Calculated properties

formula & system & functional & remark & anisotropic ¹⁸⁷Re hyperfine constant b (A∥ = a + 2b) [MHz] \\
\hline
antiferrodistortive strontium titanium oxide & Re substitutional on Ti (Re_Ti), charge 0, spin 3/2, about C4h symmetry, nucleus: Re with 6 O at 1.99 Å, part of the defect and with the most spin & PBEsol on HSE06 geometries & transition-metal guests' couplings missed their lab check; some of the distortion may be the host's own; the orbital term is left out, and may be large & -0.14 \\